formula; space group; case; method; remark; result
substitutional C on an O site with added F near the amorphous Al2O3/amorphous InGaZnO4 interface; -; distance from interface 1 into the amorphous InGaZnO4: 1.2 Å; HISS; "one site in one model; one charge is only metastable; includes a wider rearrangement of the stack; an unsure charge correction; its depth differs with its charge; the same calculation in HSE06 missed its lab check"; (+5/+4) charge transition level above the a-InGaZnO4 VBM 5.73 eV
amorphous SiO2 with a surface OH density of 4.1 nm⁻²; -; "band of the bend of OH bonded to Si (the higher in wavenumber of 2 such; 2 modes per cell) at the reacting site before the step O-H* + O-MoCl4* → (O)2MoCl3* + HCl (earlier: MoCl5 binds at O-H and loses Cl as HCl), cell area 1.5 nm²"; r2SCAN+rVV10; "such values missed their lab check in r2SCAN+rVV10; one small patch, and a learned potential made the glass"; mean harmonic wavenumber weighted by IR intensity 879 cm⁻¹
non-crystalline In–Ga–Zn oxide with [In]:[Ga]:[Zn] = 5:1:6; -; "O atom (bonded to 1 In and 3 Zn; to 2 In and 2 Zn without the defect; 2.36 Å from the defect) at an O vacancy holding one H (charge -1; as H on metal; the missing O was bonded to 4 Zn; nearest metals Zn at 1.8 Å, Zn at 1.9 Å, Zn at 2.1 Å, Zn at 2.1 Å and Ga at 3.5 Å)"; DFT-r2SCAN; "such values missed their lab check; a learned potential made the glass; it may ionize in a larger cell; metals trap two of the electrons, and in HSE06 such forms are almost never as stable as charge +1"; "electric quadrupole coupling constant C_Q of the O-17 nucleus 1.05 MHz; EFG asymmetry parameter η 0.62"
H_i near the a-La2O3/a-SiO2 interface; -; at a depth of 3.1 Å in amorphous La2O3 from interface 1, bonded to 1 La + 1 O for q = +1 and to 3 La for q = -1; DFT-HSE06; "one site in one model; the H stays a proton, with its electrons on the stack's own atoms; this method missed its lab check"; Hubbard U of the defect level, U_eff, with q = 0 as the middle charge state -1.43 eV
TiAlN2 (titanium aluminum nitride); I41/amd, tetragonal; S_i, S_N plus the kicked-out N atom, p_S2 = 1 bar, competing compounds not considered; PBEsol on rescaled r2SCAN geometries; "not checked against measurements; the small cell strains the interstitial, raising its energy"; "log₁₀ ceq (dissolved S atoms per host atom, T = 100 °C) -75.4; log₁₀ ceq (dissolved S atoms per host atom, T = 400 °C) -44.1; log₁₀ ceq (dissolved S atoms per host atom, T = 800 °C) -29.5"
fluorinated (0001)-oriented alpha-phase Al2O3, fluorine areal density 10.2×10¹⁴ cm⁻²; -; ligand transfer F* + HCOOH → HCOO* + HF, which hands HCOO to a top Al atom (originally bonded to 2 O and 2 F), 1.37 nm² surface cell; transition-state theory on RPBE//r2SCAN+rVV10; "r2SCAN+rVV10 missed its lab check on barriers; a lower path may exist; the starting site has a lower form"; "log10 of the pseudo-first-order rate constant in s⁻¹ per free site, from the gas at 1 Torr and 350 °C -3.4; log10 of the kinetic constant in s⁻¹ for the adsorbed molecule passing over the barrier at 150 °C -2.3; log10 of the kinetic constant in s⁻¹ for the adsorbed molecule passing over the barrier at 250 °C 0.6; log10 of the kinetic constant in s⁻¹ for the adsorbed molecule passing over the barrier at 350 °C 2.6"
OH/H-terminated Si(100)-(2×1) (one of each per dimer, all OH on the same side of the dimer row); -; intact adsorbed HfCp(NMe2)3, areal coverage of 0.85 per square nanometer; r2SCAN on r2SCAN+rVV10 geometries; the surface is metastable, as it has a lower form; change in vacuum level on adsorption (after minus before) -0.77 eV
the aqueous cleavage of the Ti-N bond of Ti(OH)3-NHTi(OH)3 (a cluster model of the oxidised surface of a nitride of Ti) by oxalic acid; -; 3 further explicit waters, etchant at 1 mol/L, a path on which the metal first binds the new group; ωB97M-V/SMD//B3LYP-D4; "this method missed its lab check; includes the metal's uptake of water; the metal may hold too few waters; forms with a further bridge, which can be much lower, were left out"; free energy of the product complex with respect to the isolated reactants at 25 °C -165.5 kJ mol⁻¹
gaseous Mo(CO)2(CNMe); -; name: dicarbonyl(methyl isocyanide)molybdenum; G0W0@ωB97X-D3(BJ)//ωB97X-D3(BJ); not checked against measurements; "binding energy of the occupied level numbered 1 from the HOMO, degenerate sets counted once 6.9 eV; binding energy of the occupied level numbered 2 from the HOMO, degenerate sets counted once 7.0 eV; binding energy of the occupied level numbered 3 from the HOMO, degenerate sets counted once 7.3 eV; binding energy of the occupied level numbered 4 from the HOMO, degenerate sets counted once 12.1 eV; binding energy of the occupied level numbered 5 from the HOMO, degenerate sets counted once 13.2 eV; binding energy of the occupied level numbered 6 from the HOMO, degenerate sets counted once 13.2 eV"
InGaZnO4; P2/m; Al on Ga's site next to a vacancy of Zn, with its cations ordered, net spin 0 μB at charge 0 and 1 μB at charge -1, in a metastable form at charge 0; HISS; "one charge is never the lowest (negative U); may be a broken-symmetry spin state"; "mass-weighted structural difference ΔQ = (Σ mi ΔR_i²)^½ between charge states 0 and -1 5.50 amu^½ Å; maximum ionic displacement between the 0 and -1 charge states 0.31 Å"
aqueous reaction of HF with Si(OH)3–NH2 (a molecular model of silicon nitride) to cleave the Si–N linkage; -; 2 additional explicit H₂O, etchant at 1 mol L⁻¹, associative reaction path; r2SCAN-D4/SMD//B3LYP-D4; this method missed its lab check; "relative Gibbs energy of the pre-reactive complex (25 °C, separated reactants as zero) -11.8 kJ mol⁻¹; Gibbs free energy of the first transition state (Si-F bond formation) relative to the separated reactants at 25 °C 6.1 kJ mol⁻¹; ΔGIM relative to the sum of the isolated reactants (adduct intermediate, T = 25 °C) -52.6 kJ mol⁻¹; G(TS2) − G(separated reactants) for the Si–N bond-breaking step at 25 °C -29.4 kJ mol⁻¹; free energy of the product complex with respect to the isolated reactants at 25 °C -65.9 kJ mol⁻¹"
amorphous Ga-Zn oxide (Ga:Zn = 5:1); -; "Zn atom (bonded to 4 O; 2.76 Å from the defect) at interstitial H (charge -1; as H on metal; nearest metals Ga at 1.6 Å, Zn at 2.2 Å, Zn at 2.8 Å, Ga at 2.9 Å and Ga at 3.0 Å)"; LAK on r2SCAN geometries; "such values missed their lab check; a learned potential made the glass; usually not the lowest form at this charge"; QCC C_Q for Zn-67 21.6 MHz
Ru-Al compound Ru2Al3; I4/mmm, tetragonal; antisite mixing between the sublattices, degree of long-range order 0.50 on a scale from 0 (random) to 1 (ordered), ferromagnetic initial guess; DFT-PBEsol; "a cell changed shape, which a film might not allow; relaxed without spin"; "mass per unit volume 6.73 g/cm³; volume change relative to the perfect crystal with the same number of lattice sites (uncertainty at least 0.5 percentage points) 3.6 %"
baddeleyite-type hafnium dioxide; -; Pd_Hf, charge +1, spin 1/2, about C1 symmetry, nucleus: O with 3 Hf at 2.04 to 2.18 Å, 2.72 Å from the atom with the most spin; DFT-HSE06; -; "¹⁷O principal hyperfine coupling constant (smallest in magnitude) -0.77 MHz; oxygen-17 hyperfine interaction tensor eigenvalue with the middle absolute value -1.14 MHz; ¹⁷O principal hyperfine coupling constant (largest in magnitude) -28.1 MHz; core-polarisation term of the isotropic ¹⁷O HFCC 7.53 MHz"
reaction TaH3(NH3)Cp2* → TaH3Cp2* + NH3* on N-terminated ε-TaN(10-11); -; -; harmonic transition-state theory on r2SCAN+rVV10//rev-vdW-DF2; "the same calculation in rev-vdW-DF2 missed its lab check on barriers; an adsorbate's ring lies on the surface, and has nearly left its metal"; "log10 k_fwd (s⁻¹) at 200 °C 6.5; log10 k_fwd (s⁻¹) at 300 °C 7.7; log10 k_fwd (s⁻¹) at 400 °C 8.5; log10 of the reverse rate constant in s⁻¹ at 300 °C, per site at unit coverages -8.3"
amorphous In-Zn oxide (In:Zn = 1:2); -; "Zn atom (bonded to 4 O; 3.86 Å from the defect) at interstitial H (charge -1; as H on metal; nearest metals Zn at 1.6 Å, In at 1.8 Å, Zn at 2.3 Å, Zn at 3.3 Å and In at 3.4 Å)"; DFT-r2SCAN; "such values missed their lab check; a learned potential made the glass; usually not the lowest form at this charge; the sign means little, as η is near 1"; "QCC C_Q for Zn-67 -19.8 MHz; EFG asymmetry parameter η 0.90"
organosilicate glass (SiCOH) with one methyl group to three Si (modelled as Si30C10O55H30); -; reaction Si-CH3 + CH3OH → Si-OCH3 + CH4 of one molecule with one Si-CH3 bond, at one 1.84 Å bond picked for a low transition state, with the attacked Si bonded to 3 O and 1 C, and the leaving C to 3 H and 1 Si at angles of 110°, 111° and 112° to the bond; rev-vdW-DF2 on r2SCAN+rVV10 geometries; "not checked against measurements; the glass is a bond-switching model"; relative energy ΔE of the reactant complex (free gas + empty glass = 0) -0.49 eV
clean GaAs(110), strained by −3.0% in its plane; -; "reaction PH3(g) → PH2* + H* (dissociative adsorption; PH2 goes to the Ga atom and H to the As atom) at two bonded surface atoms (bare Ga and bare As), 1.27 nm² cell"; transition-state theory on rev-vdW-DF2//r2SCAN+rVV10; r2SCAN+rVV10 missed its lab check on barriers; "lg(r/s⁻¹) per free surface site, gas → TS, 1 Torr, 400 °C -3.6; lg(r/s⁻¹) per free surface site, gas → TS, 1 Torr, 550 °C -2.4; lg(r/s⁻¹) per free surface site, gas → TS, 1 Torr, 700 °C -1.6; log10[k(400 °C)/s⁻¹], starting from the adsorbed state 2.5; log10[k(550 °C)/s⁻¹], starting from the adsorbed state 4.4; log10[k(700 °C)/s⁻¹], starting from the adsorbed state 5.6"
hafnium disilicide; Cmcm, orthorhombic; freestanding 0.73-nm-thick (001)-oriented thin film, at 300 K, for charge transport in the [100] direction in a slab of 4 atomic planes; PBEsol + non-self-consistent spin-orbit coupling on rescaled r2SCAN geometries; not checked against measurements; "ballistic conductance per unit width at E − EF = -0.2 eV 4.68 G₀/nm; ballistic conductance per unit width at E − EF = -0.1 eV 3.91 G₀/nm; ballistic conductance per unit width at E − EF = +0.1 eV 3.72 G₀/nm; ballistic conductance per unit width at E − EF = +0.2 eV 3.78 G₀/nm"
transition state of the gas-phase ligand metathesis of ScBr3 with SiCl4 yielding ScBr2Cl and SiBrCl3; -; singlet reaction channel; ωB97X-D3(BJ); -; "d(Si–Br) of the forming bond 2.52 Å; MBO of the forming Si–Br bond 0.66"
B-tantalum(V) oxide; -; B_O, site 8f (2 × Ta, mean bond length 1.92 Å); DD-RSH-CAM; this charge state isn't settled; "shortest B–O bond length, q = +5 1.40 Å; B dopant offset from the lattice site at q = +5 2.22 Å; shortest B–O bond length, q = +3 1.35 Å; B dopant offset from the lattice site at q = +3 1.65 Å; shortest B–O bond length, q = -1 1.39 Å; B dopant offset from the lattice site at q = -1 1.30 Å"
amorphous oxide of In and Ga in the atomic ratio 1:5; -; "Ga atom (bonded to 4 O; 2.53 Å from the defect) at interstitial H (charge +1; as a hydroxyl; nearest metals Ga at 2.4 Å, Ga at 2.5 Å, Ga at 2.7 Å, Ga at 2.7 Å and In at 3.5 Å)"; HSE06 on r2SCAN geometries; "such values missed their lab check; a learned potential made the glass; includes a lasting rearrangement of the glass"; C_Q(⁷¹Ga) -28.7 MHz
the gas-phase protolysis Ni(CH2CHCH2)Cp + (CH3)2NNH2 → Ni(CH3N(CH3)NH)Cp + CH3CHCH2; -; -; ωB97M-V//ωB97X-D3(BJ); this method missed its lab check on activation energies; activation enthalpy ΔH‡ at 298 K for the singlet pathway from isolated reactants 74.6 kJ mol⁻¹
first intermediate in the aqueous cleavage of the Si-O bond of SiH(SiH3)2-OH (a cluster model of silicon) by water; -; "3 further explicit waters, in pure water, associative path; at this point: adduct"; ωB97M-V/SMD//B3LYP-D4; -; "Wiberg bond order between the central Si and the leaving O 0.60; IAO partial charge of the central Si 0.79 e; IAO-derived partial atomic charge on the O being displaced -0.82 e"